DFT results

## Ti6C2O(001) surface (P4_2/mnm), 13.7 Å film
DFT-HSE06 results
near-Fermi-level density of states (DOS, window half-width ≈ 0.2 eV): 0.447 states/eV per atom